First-principles data

[DFT-r2SCAN] Sc2CoGe2 (C2/m): total magnetic moment per atom = 0.0 μB/atom
[DFT-r2SCAN] CaRh3GaSn (No. 187): mass density = 8.04 g/cm^3
[DFT-r2SCAN] LaYIr2Al (Imm2): optical dielectric constant (real part, 633 nm) = 1.3, absorptive part ε2 of the complex permittivity for 633 nm light = 14
[DFT-r2SCAN] LaRh4B (No. 191): interband ε2 at 3 eV = 14, interband ε2 at 5 eV = 8.0
[r2SCAN+rVV10] C22H24O6S2 (No. 2): average Bader charge of C = 0.25 e, average Bader charge of H = 0.07 e, average Bader charge of O = -1.18 e, average Bader charge of S = -0.02 e
[DFT-r2SCAN] Pt2TaGa (No. 194): N(EF) = 0.62 per eV per atom
[DFT-r2SCAN] Zr4TiGa3 (No. 25): average volume per atom = 20 A^3/atom
[r2SCAN+U+rVV10] Co5CrO12 (P-1): average volume per atom = 10 A^3/atom
[DFT-r2SCAN] Nb3Ir2Pd (No. 123): optical dielectric constant (real part, 633 nm) = 1.4, absorptive part ε2 of the complex permittivity for 633 nm light = 26
[DFT-r2SCAN] YbReO3 (No. 62): theoretical smallest valence-to-conduction band separation at the same k-point = 0.23 eV, theoretical band gap in the presence of spin-orbit coupling = 0.00 eV
[DFT-r2SCAN] PrAuAl (No. 62): principal EFG component Vzz at the Al site = 1.14 ×10²¹ V/m², ηQ(Al) = 0.35, Al quadrupolar coupling constant CQ (absolute value) = 4.05 MHz, Al NQR frequency ν_NQR (highest line) = 1.19 MHz
[DFT-r2SCAN] AgBiZnO4 (No. 74): resistivity–mean free path product along the worst axis = 489 ×10⁻¹⁶ Ω m²
[r2SCAN+SOC] SrAg2Te2 (No. 15): r2SCAN Eg w/ SOC = 1.30 eV
[r2SCAN+rVV10] C18H9BO3 (C2/c): principal EFG component Vzz at the B site = 3.99 ×10²¹ V/m², ηQ(B) = 0.00, B quadrupolar coupling constant CQ (absolute value) = 3.91 MHz, B NQR frequency ν_NQR (highest line) = 1.96 MHz
[DFT-r2SCAN] SrBi4Cu3O12 (Im-3): elastic modulus c11 = 246 GPa, elastic modulus c12 = 98.3 GPa, elastic modulus c44 = 52.2 GPa
[DFT-r2SCAN] Ag7Nb(SO4)6 (No. 148): pressure coefficient of the band gap dE_g/dP = -78.0 meV/GPa, theoretical band-gap deformation potential dE_g/d ln V = 3.62 eV, theoretical dE_g^dir/d ln V = 3.65 eV, bulk modulus B = 46.4 GPa